Simulation summary

Be5S4Se (I-4m2) by PBEsol → ρ 2.849 g cm⁻³, mean NN distance 2.113 angstrom, unit-cell edge length a 3.466 angstrom, c-axis length 24.48 angstrom, mean bond length between the Be site and its 4 nearest neighbours 2.122 angstrom
Mn3IrN (Pm-3m, no. 221) by PBEsol (remark: doubtful) → ρ 12.01 g cm⁻³, mean NN distance 2.012 angstrom, unit-cell edge length a 3.715 angstrom, mean bond length between the Mn site and its 2 nearest neighbours 1.858 angstrom [observed: a = 3.913 Å (cubic antiperovskite)]
argutite (germanium oxide) by PBE → ρ 5.933 g cm⁻³, mean NN distance 1.900 angstrom, unit-cell edge length a 4.489 angstrom, c-axis length 2.906 angstrom, shortest interatomic distance involving Ge 1.900 angstrom [observed: density = 6.239 g/cm³ (tetragonal, 298 K), a = 4.403, c = 2.865 Å (rutile)]
MoSeTe (P3m1, no. 156) by PBE+D3(BJ) → ρ 7.697 g cm⁻³, mean NN distance 2.607 angstrom, unit-cell edge length a 3.380 angstrom, c-axis length 26.39 angstrom, mean bond length between the Mo site and its 6 nearest neighbours 2.621 angstrom